## hydroxylated monoclinic HfO2(001), with 7.6 bridging OH per nm², Si atom (in Cl5Si2; bonded to 2 Cl and Si, and to 3 O of the surface) of the adsorbed product of the step O-H* + Si2Cl6 → O-Si(SiCl3)Cl2* + HCl (SiCl3 = trichlorosilyl), coverage 0.95 per nm²
HSE06 ΔSCF on r2SCAN+rVV10 geometries results
remark: its lab check passed, but had no case like this; the product may have lower forms
E_B(Si 2p3/2) (adsorbate-free surface E_vac = 0, calibrated to one experimental line): 107.34 eV

## iridium oxide in #136, vacancy-mediated migration of Y, substituting for Ir, as a complex with a vacant Ir site
optB86b-vdW on r2SCAN geometries results
remark: not checked against measurements; a structure wasn't relaxed in its final electronic state
solute–vacancy binding energy (positive = attractive): 0.37 eV